First-principles data

We ran RPBE//rev-vdW-DF2 on an adlayer of Cp on Si-terminated Mo3Si(110) (1.35 nm² cell) (remark: not checked against measurements) and found that its mean reaction energy per adsorbate for forming the adlayer from CH4(g) and H2(g), at 0.7 nm⁻² is 6.61 eV, its mean reaction energy per adsorbate for forming the adlayer from CH4(g) and H2(g), at 1.5 nm⁻² is 6.63 eV, its mean reaction energy per adsorbate for forming the adlayer from CH4(g) and H2(g), at 2.2 nm⁻² is 6.78 eV, its mean reaction energy per adsorbate for forming the adlayer from CH4(g) and H2(g), at 3.0 nm⁻² is 6.79 eV, its mean reaction energy per adsorbate for forming the adlayer from CH4(g) and H2(g), at 3.7 nm⁻² is 7.15 eV and its mean reaction energy per adsorbate for forming the adlayer from CH4(g) and H2(g), at 4.4 nm⁻² is 7.44 eV.
When a Sn atom (in ClSn; bonded to Cl, and to Ni of the surface) of reacted SnCl4 (split into Cl3Sn (on Al and Ni) and Cl (on Al and Ni)) on bare (110) face of NiAl (at a coverage of 1.08/nm²) is calculated with PBEsol ΔSCF on r²SCAN+rVV10 geometries (remark: not checked against measurements; other products may be lower), the Sn 3d5/2 CLS relative to Sn coordinated to 4 Cl in an isolated SnCl4 molecule, with the pre-adsorption surface work function added is -4.32 eV.
We ran RPBE//rev-vdW-DF2 on *SiH2Cl2 → *SiH2Cl + *Cl over Rh(211) (remark: it probably has a faster way to split; the saddle is mainly another motion than the bond's breaking; further bonds break past the saddle; the reactant is unbound in this method, so this means little) and found that its intrinsic activation energy of the surface step, from the adsorbed reactant is 0.07 eV.
When a stack of Si3N4 on the polar faces of GaN (interface 1, GaN with Ga polarity, (0001) plane, adjoining Si3N4) is calculated with HISS (remark: one small model of the interface; the same calculation in HSE06 missed its lab check), the energy by which the VBM of amorphous Si3N4 lies below the VBM of GaN is -0.43 eV and the CBO, CBM of a-Si3N4 minus CBM of GaN is 1.65 eV.
We ran r²SCAN+rVV10//rev-vdW-DF2 on the elementary step CH2CH* + * → C2H2* + H* on θ-CuAl2(001) with Al termination (remark: the same calculation in rev-vdW-DF2 missed its lab check) and found that its intrinsic activation energy of the surface step, from the adsorbed reactant is 1.33 eV.
We ran r²SCAN+rVV10 on rescaled r²SCAN geometries on the V_Ti–O complex in titanium monosilicide [Pnma] (remark: not checked against measurements) and found that its log10 of the vacancy concentration per host atom required to trap 50% of the O at 100 °C is -14.6, its log10 of the vacancy concentration per host atom required to trap 50% of the O at 400 °C is -8.3 and its log10 of the vacancy concentration per host atom required to trap 50% of the O at 800 °C is -5.4.
We ran RPBE-D3//r²SCAN+rVV10 on SiH(NMe2)3 adsorbed on β-Si3N4(0001) with 6.0 OH and 6.0 NH per nm² (coverage 0.67 per nm², intact) (remark: not checked against measurements; the surface is metastable, as it has a lower form) and found that its ΔE_ads (negative means binding) is -0.86 eV.
We ran scalar-relativistic CCSD(T) on a single gas-phase pair of neutral Mn and Te atoms (lowest potential curve found, separated-atom asymptote set to zero) (remark: not checked against measurements) and found that its interaction energy ΔE_int at 0.3 Å is 8219.9 eV, its interaction energy ΔE_int at 0.35 Å is 5555.3 eV, its interaction energy ΔE_int at 0.4 Å is 3898.3 eV, its interaction energy ΔE_int at 0.45 Å is 2821.8 eV, its interaction energy ΔE_int at 0.5 Å is 2051.8 eV and its interaction energy ΔE_int at 0.6 Å is 1103.2 eV.
We ran scalar-relativistic r²SCAN on an isolated pair of neutral Br and I atoms (lowest electronic state found, spin-unrestricted) and found that its N↑ − N↓ at 0.3 Å separation is 4, its N↑ − N↓ at 0.35 Å separation is 2, its N↑ − N↓ at 0.4 Å separation is 2, its N↑ − N↓ at 0.45 Å separation is 2, its N↑ − N↓ at 0.5 Å separation is 6 and its N↑ − N↓ at 0.6 Å separation is 4.
We ran HSE06 on oxygen vacancy with 2 incorporated hydrogen atoms near the interface of amorphous HfO2 on amorphous InGa3Zn2O8 (1.4 Å from interface 1 on the amorphous InGa3Zn2O8 side) (remark: one site in one model; one charge is only metastable; the passivant doesn't stay bonded at the defect; includes a wider rearrangement of the stack; this method missed its lab check) and found that its (+4/+3) charge transition level above the a-InGa3Zn2O8 VBM is 5.45 eV, its (+2/+1) charge transition level above the a-InGa3Zn2O8 VBM is 5.68 eV and its (+2/0) charge transition level above the a-InGa3Zn2O8 VBM is 4.04 eV.
When the reaction Si2Cl6 → Si(SiCl3)Cl2* + Cl* at a full inhibitor layer of butanethiol (bound by BuSH → C4H9S* + ½ H2; 6.1 per nm²), less one molecule per cell, on bare Cu(111) (1.48 nm² cell) is calculated with r²SCAN+rVV10 (remark: not checked against measurements; a product has no bond to the surface, and might desorb), the reaction energy to the adsorbed products, relative to the separated reactants is 0.25 eV.
When gaseous Ir(thd)(CO)2⁺ (doublet, cation of: dicarbonyl(2,2,6,6-tetramethyl-3,5-heptanedionato)iridium) is calculated with ωB97X-D3(BJ), the q_Hirshfeld(Ir) is 0.47 e, the Hirshfeld charge on the 2,2,6,6-tetramethyl-3,5-heptanedionato ligand is 0.15 e, the net Hirshfeld charge of each carbonyl (CO) ligand is 0.19 e, the Hirshfeld spin population on the Ir atom is 0.97, the Hirshfeld spin population on the 2,2,6,6-tetramethyl-3,5-heptanedionato ligand is 0.02 and the spin population per CO ligand (Hirshfeld) is 0.00.